Computed values

crystal; space group; functional; energy offset between the first and second valence bands [eV]
C30H24N4; P-1; r2SCAN+rVV10; 0.73
orthorhombic AgAsKRb; Ama2; r2SCAN+rVV10; 0.20
monoclinic CaO₆Sr₂W; -; r2SCAN; 0.00
orthorhombic CuDyS₂; Pnma; r2SCAN; 0.01
trigonal La₂S₂Se; P3̄m1; r2SCAN+rVV10; 0.49
tetragonal FIRa; P4/nmm; r2SCAN+rVV10; 0.00
orthorhombic ClI₂PbTl; Cmcm; r2SCAN+rVV10; 0.09
orthorhombic K₂Pd₃S₄; Fddd; r2SCAN; 0.00